Computed values

We ran DFT (r2SCAN) on Mn2SeS (P-6m2) and found that its net magnetic moment is 0.0 μB/atom.
We ran r2SCAN+rVV10 on Cu₂SnTe₃ (Imm2, No. 44) and found that its net magnetic moment is 0.0 μB/atom.
When CuVCl₃ (R-3c, No. 167) is calculated with r2SCAN+U, the net magnetic moment is 0.0 μB/atom.
We ran r2SCAN+rVV10 on DySBr (Pmmn, No. 59) (remark: 4f moments left out) and found that its net magnetic moment is 0.0 μB/atom.
We ran r2SCAN+rVV10 on beta-Ga₂O₃ and found that its net magnetic moment is 0.0 μB/atom.
We ran DFT (r2SCAN) on MgAuCl₃ (Pnma, No. 62) and found that its net magnetic moment is 0.0 μB/atom.
We ran r2SCAN+D4 on Sc₂(CN₂)₃ (C2/m, No. 12) and found that its net magnetic moment is 0.0 μB/atom.
When LaTh₂O₄N (Cm, No. 8) is calculated with DFT (r2SCAN), the net magnetic moment is 0.0 μB/atom.
We ran DFT (r2SCAN) on HgBeCrF₄ (P4/n, No. 85) and found that its net magnetic moment is 0.0 μB/atom.
We ran HSEsol on NaAgTe (F-43m, No. 216) and found that its net magnetic moment is 0.0 μB/atom.
We ran DFT (r2SCAN) on BaPdH₃ (Pm-3m, No. 221) and found that its net magnetic moment is 0.0 μB/atom.
When YCuGa (Pnma) is calculated with DFT (r2SCAN), the net magnetic moment is 0.0 μB/atom.
When NaGeB3 (Pnnm) is calculated with DFT (r2SCAN), the net magnetic moment is 0.0 μB/atom.
We ran r2SCAN+rVV10 on α-MoCl₃ and found that its net magnetic moment is 0.0 μB/atom.
When La₃Y₄Pd₃ (P6₃mc, No. 186) is calculated with DFT (PBE), the net magnetic moment is 0.1 μB/atom.
When CsNiO₂ (I-42d, No. 122) is calculated with r2SCAN+U, the net magnetic moment is 0.0 μB/atom.
When Tl₂Pb₃Se₄ (P-3m1, No. 164) is calculated with r2SCAN+rVV10, the net magnetic moment is 0.0 μB/atom.
When Li2AgSn2 (I41/amd) is calculated with DFT (r2SCAN), the net magnetic moment is 0.0 μB/atom.
We ran DFT (r2SCAN) on Er3Au3Sb4 (I-43d) (remark: 4f moments left out) and found that its net magnetic moment is 0.0 μB/atom.
When BaAl₄S₇ (Cm, No. 8) is calculated with r2SCANh, the net magnetic moment is 0.0 μB/atom.
When CsRbTc₂Cl₆ (Fm-3m, No. 225) is calculated with hybrid DFT (HSE06), the net magnetic moment is 0.0 μB/atom.
When AgMnF₄ (P2₁/c, No. 14) is calculated with r2SCAN+U (remark: the magnetic order is undecided), the net magnetic moment is 0.7 μB/atom.
When MnNi₄Sn (F-43m, No. 216) is calculated with DFT (r2SCAN), the net magnetic moment is 0.9 μB/atom.
When ThFe₁₂ (P6/mmm, No. 191) is calculated with DFT (r2SCAN), the net magnetic moment is 2.4 μB/atom.
When Na₂NiCl₄ (Cmmm, No. 65) is calculated with r2SCAN+U, the net magnetic moment is 0.0 μB/atom.
We ran DFT (PBE) on EuIr₂As₂ (I4/mmm, No. 139) and found that its net magnetic moment is 0.0 μB/atom.
We ran DFT (r2SCAN) on CoBeB₂ (Pmc2₁, No. 26) and found that its net magnetic moment is 0.0 μB/atom.
When MgTiS₂ (R-3m, No. 166) is calculated with DFT (r2SCAN), the net magnetic moment is 0.0 μB/atom.
When Ni2NbSn (Fm-3m) is calculated with DFT (PBE), the net magnetic moment is 0.0 μB/atom.
When ScGaO₃ (P6₃/mmc, No. 194) is calculated with hybrid DFT (HSE06), the net magnetic moment is 0.0 μB/atom.
We ran DFT (r2SCAN) on o-ZrRuP and found that its net magnetic moment is 0.0 μB/atom.
When BiMoF6 (Fm-3m) is calculated with DFT (r2SCAN), the net magnetic moment is 0.4 μB/atom.